Calculated properties

| Crystal | Case | Functional | Remark | Result |
|---|---|---|---|---|
| bare monoclinic HfO2(-111) | band of the Mo-O stretch of O bonded to Hf and Mo (one mode per cell) at the reacting site after the step MoCl5 → MoCl4* + Cl*, 1.3 nm² cell | DFT (PBEsol) | such values missed their lab check in r2SCAN+rVV10; the product may have lower forms | harmonic frequency ω 817 cm-1 |
| adsorbate-free Mo(110) | band of the bend of CH bonded to two C and two Mo (mixed with the C-C stretch of CH bonded to two C and two Mo; the 6th highest in wavenumber of 7 such; 4 modes per cell) at the reacting site before the step C5H5* → C5H4* + H* (earlier: Cp is adsorbed alone), 1.1 nm² cell | rev-vdW-DF2 | such values missed their lab check in r2SCAN+rVV10 | intensity-weighted mean harmonic frequency 873 cm-1 |
| amorphous InGaZnO4 with 6.9 OH/nm² | band of the Ga-O stretch of OH bonded to Ga (mixed with the motion of the slab's own bonds; the higher in wavenumber of 2 such; one mode per cell) at the reacting site after the step O-H* + AlMe3 → O-AlMe2* + CH4, 1.2 nm² cell | rev-vdW-DF2 | such values missed their lab check in r2SCAN+rVV10; one small patch, and a learned potential made the glass; the product may have lower forms | harmonic frequency ω 641 cm-1 |
| α-cristobalite SiO2(101) slab bearing 4.9 single silanols (≡Si-OH) per square nanometer of surface | band of the Hf-O stretch of OH bonded to Hf (mixed with the Ti-O stretch of O bonded to C, Hf and Ti; Hf-O stretch of O bonded to Hf and Ti; 2 modes per cell) at the reacting site after the step Hf-O-H* + Ti(OMe)4 → Hf-O-Ti(OMe)3* + MeOH (earlier: HfCl4 binds at O-H and loses Cl as HCl, then H2O replaces the grafted group's Cl with OH, releasing HCl (three times)), 1.6 nm² cell | rev-vdW-DF2 | such values missed their lab check in r2SCAN+rVV10; the product may have lower forms; less sure, as it couples to atoms that were held | intensity-weighted mean harmonic frequency 511 cm-1 |